First-principles data

trigonal Ga3PAsSb [P3m1], Te_Sb center, doped with 25% tellurium by DFT-PBEsol => lattice parameter a 4.079 Å, c lattice constant 9.977 Å, doped-site bond distance d_avg, averaged over the 4 nearest neighbours 2.689 Å, lattice volume change on a per-atom basis 1.232 %
CoAl2 [I4/mmm], (001) surface, 16.6 Å film by DFT-r2SCAN => work function Φ 2.84 eV